Q: What does PBEsol give for monoclinic Hg2MgS6Zn3 (Cm, monoclinic)?
A: The average nearest-neighbor distance at the 4-coordinate S site is 2.419 Å.

Task: estimate the r2SCAN result for monoclinic AsRuS (P2_1, monoclinic).
Answer: average nearest-neighbor distance at the 4-coordinate S site 2.378 Å